Calculations on Bi substituting for Te in W2Se3Te (P3m1) (1 in 4) with PBEsol (remark: doubtful: it includes the strain energy of another functional's geometry) yield an energy of substitution of 1.5 eV.